crystal & system & method & remark & energy change on moving the solute from its most stable bulk Rh site to the most stable segregation site (negative if bound) [eV] \\
\hline
Co at the Σ3 (112) symmetric tilt boundary with a [1$\bar{1}$0] tilt axis in fcc rhodium & boundary loaded with 1.41 solute atoms per nm² & DFT (PBEsol) & the same calculation in r2SCAN missed its lab check & -0.16 \\